compound & space group & functional & result \\
\hline
trigonal V$_{2}$Si$_{3}$C$_{3}$Sn$_{2}$ & P3m1 & WC & density of states within about 0.2 eV of the Fermi level 0.648 states/eV per atom; spin polarisation near the Fermi level -1.05 %; largest spin moment on one atom 2.413 μB \\
tetragonal SbVO$_{4}$ & I4$_{1}$md & PBE+U & largest spin moment on one atom 1.890 μB \\